LiI3 in C2 was studied in r2SCAN+D4, averaged at 300 K, where its mean hole mass equals 1.31 mₑ.